DFT results

According to r²SCAN on HSE06 geometries, a nearest-neighbor P_N–Fe_Ga pair in wurtzite gallium mononitride (charge -1, spin 2, about Cs symmetry, nucleus: Ga with 4 N at 1.90 to 1.96 Å, 3.27 Å from the atom with the most spin, mean of 2 alike) (remark: the isotropic part lacks core polarization; in a test radical the isotropic part was over 25% off the all-electron value) has a ⁶⁹Ga isotropic hyperfine coupling of 9.41 MHz and a b(⁶⁹Ga) (axial hf term, A∥ = a + 2b) of 0.70 MHz.